{"formula": "monoclinic WSTe", "sg": "Pm, No. 6", "case": "2D form, layer count 1", "xc": "mTASK", "me* [m0]": 0.35}
{"formula": "Mg3Sc2SiO8", "sg": "Cm", "xc": "r²SCAN", "me* [m0]": 0.52}
{"formula": "tetragonal HgCu2SiS4", "sg": "I-42m, No. 121", "xc": "PBEsol", "me* [m0]": 0.13}
{"formula": "tetragonal ordered CsCdBr2.5Cl0.5", "sg": "I4/mmm, No. 139", "xc": "LDA", "me* [m0]": 0.14}